Calculated properties

According to PBE0-D3(BJ)/SMD//B3LYP-D4, Si–Si scission by aqueous HF/H3O⁺ in SiH(SiH3)(OH)-SiH3 (Si cluster model) (3 additional explicit water molecules, 1 M preassociated etchant, associative pathway) (remark: this method missed its lab check) has a Gibbs free energy of the reactant complex relative to the separated reactants at 25 °C of 17.1 kJ mol⁻¹, a G(TS1) − G(separated reactants) for Si–F bond formation with H transfer at 25 °C of 81.8 kJ mol⁻¹, a Gibbs free energy of the first intermediate (adduct) relative to the separated reactants at 25 °C of 69.3 kJ mol⁻¹, a free energy of intermediate 2 (an adduct) with respect to the isolated reactants at 25 °C of 30.0 kJ mol⁻¹, a Gibbs energy of the third transition state relative to the separated reactants (Si-Si breaks and 2 H transfers, 25 °C) of 111.3 kJ/mol and a relative free energy of the product complex (PC) at 25 °C, with the sum of the isolated reactants set to zero of -75.0 kJ mol⁻¹. According to PBEsol, wurtzite AlN with Ga on 12.5% of the cation sites and Y on 12.5% of the cation sites (stress-free, one quasi-random Al36Ga6Y6N48 cell, uniform polarization reversal through the layered hexagonal structure) (remark: not checked against measurements) has a ferroelectric switching energy barrier of 203.5 meV per formula unit and a total energy change on polarization reversal with the dopant configuration frozen of -1.8 meV per formula unit. At the RPBE level, vacancy-assisted diffusion of substitutional Pt on Co sites in hcp cobalt (path: the lowest for long-range travel) (remark: a rival form or path lies close; this method missed its lab check) shows an E_m(ΔV/V_0 = -1.5%, hydrostatic strain) of 1.077 eV, an E_m(ΔV/V_0 = +1.5%, hydrostatic strain) of 1.044 eV, a migration energy at -2% biaxial strain in the (001) plane of 1.154 eV, a migration energy at +2% biaxial strain in the (001) plane of 0.872 eV, a lowest migration barrier over all orientations with uniaxial stress along [100] giving -1% strain of 1.061 eV and a lowest migration barrier over all orientations with uniaxial stress along [100] giving +1% strain of 1.027 eV. According to DD-RSH-CAM, Ga-site Mo in luzonite Ga0.75Al0.25As (alloy with ordered site occupancies) has a closest molybdenum–arsenic distance, charge state +1 of 2.46 angstrom, an off-center displacement of Mo (charge state +1) of 0.02 angstrom, a closest molybdenum–arsenic distance, charge state 0 of 2.49 angstrom, an off-center displacement of Mo (charge state 0) of 0.15 angstrom, a closest molybdenum–arsenic distance, charge state -1 of 2.53 angstrom and an off-center displacement of Mo (charge state -1) of 0.08 angstrom. According to HSE06, C-site S paired with the C vacancy in 4H-silicon carbide (C(h)–C(h) pair, M = 1 μB (q = +1), M = 0 μB (q = 0)) (remark: such energies were too low in their lab check) has a vertical emission energy for radiative electron capture at charge state +1 of 0.94 eV, a vertical optical transition energy for electron ionization at q = 0 of 1.99 eV, a vertical emission energy for radiative hole capture at charge state 0 of 1.15 eV and a vertical valence-band-to-defect transition energy, initial charge +1 of 2.20 eV. At the r2SCAN+rVV10 level, a 6-atom Bi nanocluster on W(110) with O occupying threefold hollows in a (2×1) superstructure at 50% of a monolayer (putative global minimum, unreacted with the surface) (remark: this method missed its lab check; a larger cell may hold a lower, longer shape; the flat form isn't level) shows a binding energy relative to separate adsorbed clusters of 4 and 2 atoms (positive if bound) of 0.03 eV. According to ωB97X-D3(BJ), the transition state of the gas-phase protolysis Ru(CH2CHCH2)2(cod) + HI → Ru(CH2CHCH2)(cod)I + CH3CHCH2 (singlet path, step 1 of 2; cod: 1,5-cyclooctadiene) has a magnitude of the imaginary vibrational frequency of 1170 1/cm and a sum of Hirshfeld atomic charges Σq over the fragment from reactant 1 of 0.30 e. According to binary-encounter-Bethe (BEB) theory on G0W0 levels//ωB97X-D3(BJ), gaseous TiCl3(NH3) (name: amminetrichlorotitanium) (remark: not checked against measurements) has a total electron-impact ionization cross section Q_ion(70 eV) of 17.4 Å², a total electron-impact ionization cross section Q_ion(100 eV) of 16.8 Å², a total electron-impact ionization cross section Q_ion(200 eV) of 13.1 Å², a total electron-impact ionization cross section Q_ion(500 eV) of 7.64 Å² and a total electron-impact ionization cross section Q_ion(1000 eV) of 4.61 Å². According to HSE06 ΔSCF, an added N atom (bonded to 1 Ga at 1.78 Å, 2 Al at 1.83 to 1.95 Å and 1 In at 2.34 Å; 0.2 Å into the amorphous Al2O3 from the interface) at an O vacancy with 2 N in place of 2 O beside it (charge 0; 0.6 Å into the amorphous InGaZnO4 from the interface) in a stack of bilayer of a-Al2O3 on top of a-InGaZnO4 (remark: atoms' shifts narrowly missed their lab check; one small model of the interface; includes a wider rearrangement of the stack) has a core-level N 1s binding energy (on a scale that puts the mean O 1s line of the amorphous Al2O3 at 531 eV, calibrated to one measured line of each element) of 396.58 eV. At the HSE06 level, Al-site K in ordered Ga0.75Al0.25P [P-43m] (alloy with ordered site occupancies) shows a luminescence band width at 300 K for capture of a hole by the defect with charge -2 of 0.24 eV. According to optB88-vdW//rev-vdW-DF2, the reaction HCHO* → CH2* + O* on Ir(111) precovered with 1.9 (MeCp) per nm² (1.61 nm² cell) (remark: the same calculation in rev-vdW-DF2 missed its lab check on clean surfaces' barriers; an adsorbed state may be short-lived) has an E_a of the reverse step, with the products adsorbed apart as the reference of 1.13 eV. At the harmonic transition-state theory on RPBE//rev-vdW-DF2 level, the reaction MoH2Cp2* → MoHCp2* + H* on Si-terminated Mo5Si3(110) shows a log10 of the site-normalized backward rate constant in s⁻¹ at unit coverages, 300 °C of 6.2 and a common logarithm of the reaction probability per molecule striking the surface from the gas at 300 °C of -6.1. According to PBEsol on HSE06 geometries, O-site Cl paired with O-site N in monoclinic zirconia (charge -1, spin 1/2, on the O site with 4 Zr at a mean 2.21 Å and the O site with 3 Zr at a mean 2.09 Å, about C1 symmetry, nucleus: Zr with 7 O at 2.06 to 2.30 Å, 5.56 Å from the atom with the most spin) (remark: hardly checked against measurements for such a metal; the orbital term is left out, and may be large; the isotropic part lacks core polarization) has an axial hyperfine parameter b of ⁹¹Zr (defined by A∥ = a + 2b) of 0.46 MHz. At the HSE06 on r2SCAN geometries level, a Zn atom (bonded to 4 O; 2.83 Å from the defect) at an O vacancy holding two H (charge 0; as one H on metal and a hydroxyl; the missing O was bonded to 2 In and 1 Ga; nearest metals Ga at 1.9 Å, In at 2.3 Å, In at 2.5 Å, Zn at 3.2 Å and Zn at 3.8 Å) in a-InGaZnO (In:Ga:Zn = 5:1:6) (remark: such values missed their lab check; a learned potential made the glass; it may ionize in a larger cell) shows a ⁶⁷Zn NMR quadrupolar coupling parameter C_Q of 27.4 MHz. According to r2SCAN with a full core hole, an O atom (neighbours Ga at 1.84 Å (which has 4 O), Ga at 1.88 Å (4 O), Zn at 2.06 Å (4 O), Zn at 2.44 Å (4 O)) in a-InGaZnO (In:Ga:Zn = 1:1:2) (no defects, quench #5, broadening = 1 eV, energy calibrated to expt. ZnO peak) (remark: not checked against measurements; a learned potential made the glass) has an oxygen K-shell absorption cross-section σ at the spectrum's only peak of 1.69 Mb. According to r2SCAN+rVV10, the reaction Si-N + H2 → Si-H + H-N of one molecule with one Si-N bond in hydrogenated amorphous silicon carbonitride (a-SiCN:H, 21 at.% H, Si46N32C26H28 cell) (one representative 1.74 Å bond, attacked Si coordinated by 2 N and 2 C, leaving N by 3 Si at 90° and 129° to that bond) (remark: not checked against measurements; the glass is a bond-switching model; this glass's gap and easiest reactions may be those of defects) has a ΔE(free molecule + empty glass → pre-reaction complex) of 1.56 eV.